First-principles data

r²SCAN predicts that BaCaSn (Pnma) has a magnetic moment per atom of 0.00 Bohr magnetons per atom.
r2SCAN+rVV10 predicts that HfSnO4 (Cmmm) has a magnetic moment per atom of 0.00 Bohr magnetons per atom.
r²SCAN predicts that Co4N (Pm-3m) has a magnetic moment per atom of 1.37 Bohr magnetons per atom.
HSE06+D3 gives lithium indium telluride (I-42d) a magnetic moment per atom of 0.00 Bohr magnetons per atom.
r²SCAN gives Ce5Zr3O16 (C222) a magnetic moment per atom of 0.00 Bohr magnetons per atom.
r2SCAN+rVV10 gives Ba5Sb4 (Cmce) a magnetic moment per atom of 0.00 Bohr magnetons per atom.
r2SCAN+rVV10 predicts that Ag2In2TeSe3 (C2) has a magnetic moment per atom of 0.00 Bohr magnetons per atom.
r²SCAN gives Sc3ZnGa3 (Cmcm) a magnetic moment per atom of 0.00 Bohr magnetons per atom.
r2SCAN+U predicts that BaTi(PO4)2 (C2/m) has a magnetic moment per atom of 0.00 Bohr magnetons per atom.
r²SCAN gives SrCaTiNbO6 (F-43m) a magnetic moment per atom of 0.00 Bohr magnetons per atom.
r2SCAN+rVV10 gives chalcopyrite zinc silicon arsenide (I-42d) a magnetic moment per atom of 0.00 Bohr magnetons per atom.
r2SCAN+rVV10 predicts that MgZnSnO4 (Imma) has a magnetic moment per atom of 0.00 Bohr magnetons per atom.
r²SCAN predicts that MoCr2B4 (Immm) has a magnetic moment per atom of 0.00 Bohr magnetons per atom.
HSE gives BaZn2O3 (Cmc2_1) a magnetic moment per atom of 0.00 Bohr magnetons per atom.
r²SCAN predicts that SrMgCu10 (Pmmm) has a magnetic moment per atom of 0.00 Bohr magnetons per atom.
rev-vdW-DF2 predicts that AsSe2 (P2_1) has a magnetic moment per atom of 0.00 Bohr magnetons per atom.
r²SCAN gives YPd7As2 (I4/mmm) a magnetic moment per atom of 0.00 Bohr magnetons per atom.
r²SCAN gives Cd2FeSbO6 (R3) a magnetic moment per atom of 0.00 Bohr magnetons per atom.
r²SCAN gives BaW2O4(PO4)2 (P21/c) a magnetic moment per atom of 0.00 Bohr magnetons per atom.
r²SCAN gives Sc4GeS2 (Pnma) a magnetic moment per atom of 0.00 Bohr magnetons per atom.
r²SCAN gives Ba2Lu2O5 (Ima2) a magnetic moment per atom of 0.00 Bohr magnetons per atom.
rev-vdW-DF2 gives Al2TeSe2 (I41md) a magnetic moment per atom of 0.00 Bohr magnetons per atom.
vdW-DF3-opt2 predicts that HfS5 (Cmcm) has a magnetic moment per atom of 0.00 Bohr magnetons per atom.
r²SCAN gives Ba3LaAu4 (P4/mmm) a magnetic moment per atom of 0.00 Bohr magnetons per atom.
r²SCAN predicts that Ca2AlNbO6 (P21/c) has a magnetic moment per atom of 0.00 Bohr magnetons per atom.
r²SCAN gives erbium orthovanadate (I4_1/amd) (remark: 4f moments left out) a magnetic moment per atom of 0.00 Bohr magnetons per atom.
r²SCAN gives Li5Tl2 (R-3m) a magnetic moment per atom of 0.00 Bohr magnetons per atom.
r²SCAN gives NiAs-type chromium antimonide a magnetic moment per atom of 0.00 Bohr magnetons per atom.
r²SCAN predicts that MnNi4Zn3 (R-3m) has a magnetic moment per atom of 0.68 Bohr magnetons per atom.
r2SCAN+D4 gives P2Te3 (R-3m) a magnetic moment per atom of 0.00 Bohr magnetons per atom.
r2SCAN+rVV10 predicts that CsSm2CuS4 (Cmcm) (remark: 4f moments left out) has a magnetic moment per atom of 0.00 Bohr magnetons per atom.
r²SCAN gives Cs6KPt (C2/c) a magnetic moment per atom of 0.00 Bohr magnetons per atom.